Computed values

Formula & Space group & Case & Functional & Result \\
\hline
Ga2 Mg1 N4 Sn1 & No. 25 & -1.2% strain applied along the [010] axis & r2SCAN meta-GGA & strain-induced change in total energy 1.328 meV atom⁻¹; uniaxial tensile stress (negative in compression) -2.686 GPa \\
Ca2 Ga1 Ir1 O6 & No. 12 & +0.75% isotropic strain within the (010) plane & MACE-MPA-0 (machine-learned potential) & strain-induced change in total energy 1.025 meV atom⁻¹; average in-plane normal stress (+ tensile, − compressive) 1.860 GPa \\
Mo2 Te6 W1 & No. 12 & +2.4% isotropic strain within the (001) plane & rVV10 & strain-induced change in total energy 6.677 meV atom⁻¹; average in-plane normal stress (+ tensile, − compressive) 1.570 GPa \\
purple plague (AuAl2) & No. 225 & +3% shear, axes [001] and [110] & EAM (force field) & strain-induced change in total energy -2.003 meV atom⁻¹; shear stress component -1.071 GPa \\
alpha-CsPbCl3 & - & -1% isotropic strain within the (001) plane & MACE-MPA-0 (machine-learned potential) & strain-induced change in total energy 1.269 meV atom⁻¹; average in-plane normal stress (+ tensile, − compressive) -0.549 GPa \\
TiTaNiCu2 & P4/nmm & -3.6% biaxial strain in the (110) plane & PET-OMat-S (machine-learned potential) & strain-induced change in total energy 39.30 meV atom⁻¹; average in-plane normal stress (+ tensile, − compressive) -13.47 GPa \\
InGaAl5P7 & R3m & +2% biaxial strain in the (0001) plane & PET-OMat-S (machine-learned potential) & strain-induced change in total energy 8.973 meV atom⁻¹; average in-plane normal stress (+ tensile, − compressive) 3.228 GPa \\
Ag1 K1 O2 & No. 47 & -3% (001) biaxial strain, out-of-plane dimension fixed & r2SCAN meta-GGA & strain-induced change in total energy 15.79 meV atom⁻¹; average in-plane normal stress (+ tensile, − compressive) -5.388 GPa \\
β-MgMoO4 & No. 12 & +4.5% strain applied along the [100] axis & DFT (PBEsol) & strain-induced change in total energy 8.127 meV atom⁻¹; uniaxial tensile stress (negative in compression) 4.520 GPa \\
In1 O4 V1 & No. 88 & +4.5% shear, axes [100] and [001] & PET-OMAD-S (machine-learned potential) & strain-induced change in total energy 1.927 meV atom⁻¹; shear stress component 1.270 GPa \\
Ag6GeSO8 & I41/amd & +0.5% biaxial strain in the (001) plane & r2SCAN meta-GGA & strain-induced change in total energy 0.085 meV atom⁻¹; average in-plane normal stress (+ tensile, − compressive) 0.367 GPa \\
LiF2H & R-3m & +4.5% biaxial strain in the (11-20) plane, other dimensions held & rSCAN & strain-induced change in total energy 15.45 meV atom⁻¹; average in-plane normal stress (+ tensile, − compressive) 6.938 GPa \\
Hg1 Se1 Te4 Zn4 & No. 1 & +0.8% isotropic strain within the (001) plane & Stillinger-Weber (force field) & strain-induced change in total energy 0.905 meV atom⁻¹; average in-plane normal stress (+ tensile, − compressive) 0.640 GPa \\
Pd5Ag & C2/m & -1% biaxial strain in the (001) plane & PET-OMat-S (machine-learned potential) & strain-induced change in total energy 2.716 meV atom⁻¹; average in-plane normal stress (+ tensile, − compressive) -2.793 GPa \\
Al3 Mo3 Nb1 Ti1 & No. 25 & +1.5% shear, axes [100] and [001] & SevenNet-l3i5 (machine-learned potential) & strain-induced change in total energy 0.825 meV atom⁻¹; shear stress component 1.087 GPa \\
Cu1 Li8 & No. 139 & -1% isotropic strain within the (100) plane & PET-OMat-S (machine-learned potential) & strain-induced change in total energy 0.379 meV atom⁻¹; average in-plane normal stress (+ tensile, − compressive) -0.350 GPa \\
Al1 Ge3 Ni4 Y2 & No. 115 & [100] axis strained by +3%, remaining dimensions unchanged & SevenNet-0 (machine-learned potential) & strain-induced change in total energy 6.429 meV atom⁻¹; uniaxial tensile stress (negative in compression) 4.205 GPa \\
Ga7N3As3Sb & Imm2 & -1% uniaxial strain along [100] & DFT (PBEsol) & strain-induced change in total energy 0.798 meV atom⁻¹; uniaxial tensile stress (negative in compression) -1.433 GPa \\
C12H10CuN12 & No. 2 & +1.5% (001) biaxial strain, out-of-plane dimension fixed & PET-OMat-S+D3(BJ) (machine-learned potential) & strain-induced change in total energy 0.481 meV atom⁻¹; average in-plane normal stress (+ tensile, − compressive) 0.476 GPa \\
Mo6Co7 μ phase & - & +0.8% strain applied along the [0001] axis & SevenNet-0 (machine-learned potential) & strain-induced change in total energy 0.498 meV atom⁻¹; uniaxial tensile stress (negative in compression) 1.544 GPa \\
La2 Ni1 Pd1 Pt8 & No. 191 & +2% (10-10) biaxial strain, out-of-plane dimension fixed & PET-OMAD-S (machine-learned potential) & strain-induced change in total energy 16.70 meV atom⁻¹; average in-plane normal stress (+ tensile, − compressive) 7.106 GPa \\
Ge2 H6 O2 S1 & No. 63 & -1.5% strain applied along the [010] axis & rVV10 & strain-induced change in total energy 0.206 meV atom⁻¹; uniaxial tensile stress (negative in compression) -0.315 GPa \\
ordered AlP0.2As0.8 & No. 166 & +1.2% strain applied along the [0001] axis & GFN1-xTB (tight binding) & strain-induced change in total energy 0.640 meV atom⁻¹; uniaxial tensile stress (negative in compression) 0.746 GPa \\
anatase TiO2 & I41/amd & +2.25% shear strain between [001] and [100] & Buckingham (force field) & strain-induced change in total energy 0.455 meV atom⁻¹; shear stress component 0.576 GPa \\